asymmetric coincidence-site-lattice GB in bcc Mo, Σ = 75, 52.2°, (3 -4 0)/(2 -11 10), with F interstitial, site ranked 67 of 129 from the most stable by a learned potential, 0.67 solute atoms per nm²
functional: r2SCAN
nearest-neighbour F–Mo spacing (minimum): 2.11 Å
Bader charge of the F solute: -0.83 e
Voronoi volume of the F solute: 11.0 Å3